compound & symmetry & system & theory & work function [eV] \\
\hline
(110)-oriented ZnAu$_{2}$Hf surface & No. 225 & 9.2 Å film & hybrid DFT (HSE06) & 4.53 \\
(101)-oriented ScYAs surface & No. 129 & 14.4 Å film & HISS & 2.79 \\
Al$_{2}$Ga$_{2}$Mn$_{3}$ & - & (100)-oriented film, about 8 Å thick (on the ordered crystal's own axes), with Tl for the outermost Al & vdW-DF-cx & 4.38 \\
(110)-oriented Ag$_{5}$SF$_{4}$ surface & No. 87 & 11.0 Å film & DFT (PBEsol) & 6.92 \\
(11$\bar{2}$0)-oriented RhLaGe surface & No. 194 & 6.4 Å film & DFT (PBEsol) & 3.58 \\
(010)-oriented Au$_{5}$Sc surface & No. 12 & 4.1 Å film & DFT (PBEsol) & 4.77 \\
(010)-oriented RhIrLa$_{2}$Mg$_{4}$ surface & No. 38 & 4.1 Å film & optB88-vdW & 3.17 \\
(001)-oriented NiNbGe surface & No. 139 & 12.9 Å film & DFT (r2SCAN) & 3.33 \\